HSE06 predicts that KYMg4Se4S2 (P-3m1) (temperature: 300) has a HSE06 lattice thermal conductivity κ_lat in the c direction at 300 K from the phonon Boltzmann equation of 2.14 W m⁻¹ K⁻¹.
HSE06 gives MgNi3O7 (#148) (temperature: 300) a HSE06 lattice thermal conductivity κ_lat in the c direction at 300 K from the phonon Boltzmann equation of 10.39 W m⁻¹ K⁻¹.
HSE06 gives AgNiCoO4 (#4) (temperature: 300) a HSE06 lattice thermal conductivity κ_lat in the c direction at 300 K from the phonon Boltzmann equation of 61.14 W m⁻¹ K⁻¹.
HSE06 predicts that Rb2Si4O9 (P-1) (temperature: 300) has a HSE06 lattice thermal conductivity κ_lat in the c direction at 300 K from the phonon Boltzmann equation of 0.80 W m⁻¹ K⁻¹.
HSE06 predicts that Ag3TaTe4 (#215) (temperature: 300) has a HSE06 lattice thermal conductivity κ_lat in the c direction at 300 K from the phonon Boltzmann equation of 2.12 W m⁻¹ K⁻¹.
HSE06 predicts that TlCuCd2Sb2Se4S2 (#82) (temperature: 300) has a HSE06 lattice thermal conductivity κ_lat in the c direction at 300 K from the phonon Boltzmann equation of 0.28 W m⁻¹ K⁻¹.
HSE06 gives zinc-blende magnesium telluride (temperature: 300) a HSE06 lattice thermal conductivity κ_lat in the c direction at 300 K from the phonon Boltzmann equation of 17.80 W m⁻¹ K⁻¹.
HSE06 predicts that Ba2CdSe3 (#62) (temperature: 300) has a HSE06 lattice thermal conductivity κ_lat in the c direction at 300 K from the phonon Boltzmann equation of 0.71 W m⁻¹ K⁻¹.
HSE06 gives MgIr2S4 (#227) (temperature: 300) a HSE06 lattice thermal conductivity κ_lat in the c direction at 300 K from the phonon Boltzmann equation of 33.63 W m⁻¹ K⁻¹.
HSE06 gives RaPbF6 (#148) (temperature: 300) a HSE06 lattice thermal conductivity κ_lat in the c direction at 300 K from the phonon Boltzmann equation of 1.09 W m⁻¹ K⁻¹.
HSE06 gives MgGa2GeN4 (Pmn21) (temperature: 300) a HSE06 lattice thermal conductivity κ_lat in the c direction at 300 K from the phonon Boltzmann equation of 96.78 W m⁻¹ K⁻¹.
HSE06 predicts that wurtzite beryllium sulfide (temperature: 300) has a HSE06 lattice thermal conductivity κ_lat in the c direction at 300 K from the phonon Boltzmann equation of 128.86 W m⁻¹ K⁻¹.